- InAu2Sr5 (I4/mcm, #140): r²SCAN elastic constant (C11) 43.1 GPa, elastic constant (C12) 26.9 GPa, elastic constant (C13) 20.8 GPa, elastic constant (C33) 40.8 GPa, elastic constant (C44) 13.4 GPa, elastic constant (C66) 18.4 GPa
- C8H12MnN2O4S (Pmc21): r2SCAN+rVV10 net moment 0.00 μB/atom
- Pb2VO(PO4)2 (P21/c): r2SCAN+U net moment 0.00 μB/atom
- RbTl2CuCl5 (I4/mcm): r2SCAN+rVV10 energy of formation -1.31 eV/atom
- Sr2Ca6IrPd (Fm-3m): r²SCAN shear modulus 15.5 GPa, Young's modulus 39.2 GPa, Poisson ratio 0.26, density 3.20 g/cm³, hydrostatic bulk modulus 27.7 GPa, universal anisotropy index 0.15
- Ca2La3Si3O13 (P63/m): r2SCAN shifted to the HSE06 gap refractive index at 589 nm (across c) 1.87, refractive index at 589 nm (along c) 2.21
- XeF2 (I4/mmm, #139): r2SCAN+rVV10 energy of formation -0.70 eV/atom; vs experimental value: formation enthalpy = -163 kJ/mol (solid, 298 K)
- VIrPd2 (Amm2): r²SCAN mean Bader charge (V) 1.34 e, mean Bader charge (Ir) -0.63 e, mean Bader charge (Pd) -0.35 e
- ZnAuMgLa (F-43m, #216): r²SCAN interband ε2 (3 eV) 9.6, interband ε2 (5 eV) 5.7
- RuCoLiF6 (P-31c, #163): r2SCAN+U field gradient Vzz (Li) -0.055 ×10²¹ V/m², field gradient's asymmetry (Li) 0.00, quadrupole coupling size (Li) 0.053 MHz, highest NQR line (Li) 0.027 MHz, field gradient Vzz (Co) 9.95 ×10²¹ V/m², field gradient's asymmetry (Co) 0.00
- FeZnBa2O6 (Fm-3m, #225): r2SCAN+U (remark: metallic, and in good metals electrons carry most of the heat) bulk over shear modulus 2.31, longitudinal sound speed 5.53 km/s, transverse sound speed 2.90 km/s, mean sound speed 3.24 km/s, Debye temperature 414 K, minimum lattice thermal conductivity 1.2 W/(m K)
- C9H6O3OsTe (P21/c, #14): r2SCAN+rVV10 mean Bader charge (Os) 0.79 e, mean Bader charge (H) 0.01 e, mean Bader charge (C) 0.27 e, mean Bader charge (O) -1.19 e, mean Bader charge (Te) 0.25 e
- Ca2CuP2O8 (P-1, #2): r2SCAN+U mean spins with what they induce (Cu) 1 μB
- Al2FeMn (Cmmm, #65): r²SCAN colour CIELAB (L*) 78, colour CIELAB (a*) -2, colour CIELAB (b*) 2, colour CIELAB (C*) 3
- MgLaGe (P4/nmm, #129): r²SCAN magnetisation 0.13 T, spin polarisation at Fermi level 14 %
- Mg2Ir2Si3 (C2/m): r²SCAN elastic constant (C11) 233 GPa, elastic constant (C12) 83.4 GPa, elastic constant (C13) 72.7 GPa, elastic constant (C22) 284 GPa, elastic constant (C23) 132 GPa, elastic constant (C33) 255 GPa
- FrAs4O6I (P6/mmm, #191): r2SCAN+rVV10 electron density of states mass 0.44 m_e, effective density of conduction states at 300 K 7.3e+18 per cm³, distance to the next conduction band 0.15 eV, hole mass 0.98 m_e, hole density of states mass 4.1 m_e, effective density of valence states at 300 K 2.1e+20 per cm³
- ZrInS2 (P3m1, #156): r2SCAN+rVV10 colour CIELAB (L*) 63, colour CIELAB (a*) 0.00, colour CIELAB (b*) -14, colour CIELAB (C*) 14
- VIr (Cmcm): r²SCAN energy of formation -0.59 eV/atom
- Ir3PdSn4 (P2/m): r²SCAN volume 19.6 Å³/atom
- Sc6GeAs3S2 (C2/m, #12): r²SCAN nearest neighbours (Sc–S) 2.67 Å, nearest neighbours (Sc–As) 2.68 Å, nearest neighbours (Sc–Ge) 2.68 Å
- Rh3La2Ge (R-3m, #166): r²SCAN field gradient Vzz (Ge) -2.55 ×10²¹ V/m², field gradient's asymmetry (Ge) 0.00, quadrupole coupling size (Ge) 12.1 MHz, highest NQR line (Ge) 2.02 MHz
- HfIn2F11 (Ibam, #72): r²SCAN energy above hull 83 meV/atom, cohesive energy 4.47 eV/atom, density 5.23 g/cm³, formation energy with spin-orbit coupling -2.979 eV/atom
- IrCr3 (Pm-3n, #223): r²SCAN plasma frequency 2.61 eV, rms Fermi velocity 1.94 ×10⁵ m/s, resistivity times mean free path 14.9 ×10⁻¹⁶ Ω m²